Calculated properties

optB86b-vdW on r²SCAN geometries predicts that yttrium diffusing by the vacancy mechanism in iridium monosilicide [#62] (on Ir's site, paired with a vacancy of Ir, axes b < a < c) (remark: not checked against measurements; the host rearranges differently round the pair and the lone vacancy; in the lowest pair an atom of Si has filled the Ir vacancy and left its own site empty) has a solute–vacancy binding energy (positive = attractive) of 0.68 eV.

optB86b-vdW on r²SCAN geometries gives tin diffusing by the vacancy mechanism in ditungsten carbide [#162] (on W's site, paired with a vacancy of W) (remark: not checked against measurements; the host rearranges differently round the pair and the lone vacancy) a solute–vacancy binding energy (positive = attractive) of 1.46 eV.